Calculated properties

crystal & space group & theory & remark & energy of mixing ΔE_mix (reference states: Ta2Pd4Hg3 and Ta2Pd4Ag3, both in space group C2/m) [meV atom⁻¹] \\
\hline
Ta2Pd4AgHg2 & C2/m & mBEEF & doubtful: it includes the strain energy of another functional's geometry & 1.200 \\